{"formula": "monoclinic YNi3Zn9", "sg": "C2/m", "xc": "DFT-r2SCAN", "interband ε_2 at 3 eV": 13, "interband ε_2 at 5 eV": 7.6}